Compound & Space group & Case & Theory & Remark & Charge-state transition level (+/-) referenced to the VBM [eV] & Charge-state transition level (+/-) under the CBM [eV] \\
\hline
KErO2 (potassium erbium oxide) & R-3m & Mg_Er & hybrid DFT (HSE06) & further charges may be stable; 4f levels left out & 0.80 & 4.83 \\